crystal & space group & system & functional & remark & result \\
\hline
low-density a-InGaZnO4 model with ρ = 5.53 g·cm⁻³ & - & O atom (of a hydroxyl; neighbours Zn at 2.09 Å (which has 4 O), Ga at 2.11 Å (5 O), In at 2.15 Å (5 O); H at 0.993 Å; 0.99 Å from the defect) at interstitial H (charge +1; as a hydroxyl; nearest metals Zn at 2.5 Å, In at 2.6 Å, Zn at 2.6 Å, Ga at 2.7 Å and Zn at 2.9 Å) & LAK with a full core hole on r2SCAN geometries & such values missed their lab check; a learned potential made the glass; the structure isn't a minimum in HSE06; includes a lasting rearrangement of the glass & O K-edge NEXAFS onset shift referenced to the same atom without the defect 1.78 eV; ΔE_centroid (O K-edge XAS, relative to the same atom without the defect) 1.13 eV \\
nitrogen substituting for oxygen in amorphous indium zinc oxide with In:Zn = 1:2 & - & O site, original bond lengths Zn–O 2.00 Å, In–O 2.08 Å, Zn–O 2.09 Å, In–O 2.09 Å & HSE06 (relaxed in HSE06) & a learned potential made the glass; not checked against measurements, and a related check on crystals missed; one site in one model; may include the glass's own relaxation & (+1/-1) transition level above the valence band 1.78 eV \\
β-Si3N4(0001) covered with NH2 (6.0 nm⁻²) and NH (6.0 nm⁻²) & - & band of the antisymmetric C-H stretch of CH3 bonded to Si (4 modes per cell) at the reacting site after the step N-H* + SiMe3Cl → N-SiMe2Cl* + CH4, cell area 1.5 nm² & rev-vdW-DF2 & the product may have lower forms & mean length of the bonds involved in the stretch 1.102 Å \\
cyclo[CH2CH2CH2CHCH]* → cyclo[CH2CH2CHCHCH]* + H* on Rh(111) & - & - & harmonic transition-state theory on r2SCAN+rVV10//rev-vdW-DF2 & the same calculation in rev-vdW-DF2 missed its lab check on barriers; the slab's lower magnetic state isn't used & log10 of the forward rate constant in s⁻¹ at 200 °C 10.0; log10 of the forward rate constant in s⁻¹ at 300 °C 10.5; log10 of the forward rate constant in s⁻¹ at 400 °C 10.8; log10(k_rev/s⁻¹) at 300 °C, per site at unit coverages 6.2; reactive sticking coefficient at 300 °C (log10) 0.0 \\
silicon & No. 227 & substitutional Tl on the Si site at the (111) intrinsic stacking fault, q = -1 & r2SCAN (VASP) & - & net atomic charge of Tl from Bader analysis, site nearest the fault plane -0.3 e; d_min(Tl–Si) at the site closest to the fault plane 2.538 Å; distance of the Tl atom from its nominal position when occupying the site nearest the fault plane 0.03 Å; QTAIM charge of Tl at a site remote from the fault -0.3 e; shortest Tl–Si bond length far from the fault 2.525 Å; distance of the Tl atom from its ideal site in the bulk-like region far from the fault 0.00 Å \\
tantalum mononitride & No. 187 & WC-type, (11-22)[-1-123] shear, other stress components relaxed & DFT (r2SCAN) & - & lowest phonon frequency at 24.5% shear strain (small-supercell wavevectors, translational modes excluded, negative if imaginary) 2.08 THz \\
wurtzite aluminum nitride & No. 186 & P diffusing interstitially, path: the lowest for long-range travel, charge -1 & hybrid DFT (HSE06) & not checked against measurements & minimum eigenvalue of ΔPij = Pij(saddle) − ⟨Pij(ground state)⟩, averaged over orientations, P being the elastic dipole tensor (positive for expansion) -5.3 eV; middle eigenvalue of ΔP = P_saddle − ⟨P_ground state⟩, with ⟨ ⟩ the average over orientations (positive for lattice expansion) -5.1 eV; maximum eigenvalue of the elastic dipole difference P_saddle − ⟨Pgs⟩, with ⟨ ⟩ the average over orientations (positive = expansive) 12.9 eV \\
*Ti(CH2)(CH3) → *Ti(CH3) + *CH2 on the Al-terminated (110) facet of Al3Ti & - & - & rev-vdW-DF2 & the saddle has no imaginary mode on a rigid slab & Ti–C distance in the transition state, breaking bond 3.40 Å; net Bader charge on the adsorbate in the activated complex -0.85 e; zero-point energy contribution to the forward activation barrier -0.04 eV \\
a Si dangling bond (backed by two N and one O) near the interface of Si2N2O on Si(001) & - & 3.4 Å into the amorphous Si2N2O from interface 2, total charge 0, reaction: Si• + NH3 → Si-NH2 + H & RPBE & one path at one site in one model; the bonds that change differ from those named; the released atom ends up bonded, not free; not checked against measurements & TS energy referenced to the separated reactants, neutral dangling bond and gas-phase NH3 2.62 eV \\
vacuum-separated HfO2 (001) slab containing 6 cation planes and constructed from the non-centrosymmetric orthorhombic structure (space group Pca2_1) & - & 1×2 slab, polar c axis, OH⁻ and H⁺ adsorbed on the positive and negative faces respectively, 3 of each per 52 Å² cell & r2SCAN on r2SCAN+rVV10 geometries & not checked against measurements; includes the effect of the field from its faces' net charge; rough, as the bare film leaves this phase & H2O uptake energy of the bare film, normalised to the number of charge pairs placed on its faces (negative if favourable) -1.542 eV \\
clean CoSi2(111) with the surface stacking sequence Si/Co/Si & - & surface Si atom (bonded to 3 Co and 2 Si, and to N of the adsorbate; level with the adsorbate-free surface's top heavy atom) beside reacted SiH(NMe2)3 (split into C6H18N3Si (on Co and Si) and H (on Co)), adsorbed at a surface density of 0.91 × 10¹⁴ per cm² & RPBE ΔSCF on r2SCAN+rVV10 geometries & its lab check passed, but had no case like this; other products may be lower & Si 2p3/2 binding energy (referenced to the Fermi level, calibrated to one measured line) 99.62 eV; XPS chemical shift of Si 2p3/2 from the substrate component 0.12 eV \\
2×1-reconstructed Si(001), otherwise H-terminated & - & reaction AsH2* + H* → AsH* + H2(g) (elimination from an adsorbed fragment; the group's H leaves with the other site's H) at the two atoms of one dimer (Ge-AsH2 and Ge-H), 2.36 nm² surface cell & HSE06-D3(BJ)//r2SCAN+rVV10 & not checked against measurements; the path's product lies well above the lowest & ΔEr to the adsorbed product state, prior to desorption 1.79 eV \\
wurtzite-structure (B4) CoO(0001) with 5.7 bridging OH per nm², standing in for the native oxide of cobalt & - & reaction Ru(tmm)(CO)3 → C7H5O3Ru* + H* (by C-H scission, and then H2O leaves to the gas, taking the surface's OH with it; Ru(tmm)(CO)3 = tricarbonyl(trimethylenemethane)ruthenium), at a gas pressure of 10 Pa, in a 1.40 nm² simulation cell & transition-state theory on HSE06-D3(BJ)//r2SCAN+rVV10 & not checked against measurements; with estimated vibrations & EA (Arrhenius) for volatile product desorption at 250 °C 1.34 eV; log10 k_des (k_des in s⁻¹) for the gaseous product at 250 °C 3.9 \\
rock salt Al0.83Sc0.17N with Ga on 16.7% of the cation sites & - & stress-free, one quasi-random Al32Sc8Ga8N48 cell & r2SCAN+rVV10 & - & effective coordination of Al atoms 5.9; mean bond distance of Al to its bonded neighbours 2.049 Å; effective coordination of Sc atoms 5.9; mean bond distance of Sc to its bonded neighbours 2.150 Å; effective coordination of Ga atoms 5.9; mean bond distance of Ga to its bonded neighbours 2.095 Å \\
Ru interstitial in a-Si4O5N2 & - & q = +1, mean over supercells & DFT (r2SCAN) & a learned potential made the glass & q_Bader(Ru) at the migration saddle 0.76 e; net spin moment at the transition state of migration 3 μB; d_min(Ru–X), X = any atom, migration saddle point 2.34 Å; strain energy of the amorphous host at the migration saddle point 0.43 eV \\
aqueous cleavage of the Si-O bond of Si(CH2Cl)(OH)2-OSiH3 (a cluster model of a low-k film or a silane's monolayer) by acid hydrolysis with H3O⁺ & - & associative attack at 1 molar etchant, with 3 more water molecules included explicitly & LC-ωPBE-D3(BJ)/SMD//B3LYP-D4 & this method missed its lab check; the change with temperature is unreliable; probably too high, as the hydronium must stay beside the bond & base-10 logarithm of the per-bond Eyring rate in s⁻¹ at 80 °C and an etchant concentration of 1 mol L⁻¹ -2.7; base-10 logarithm of the per-bond Eyring rate in s⁻¹ at 160 °C and an etchant concentration of 1 mol L⁻¹ -1.8 \\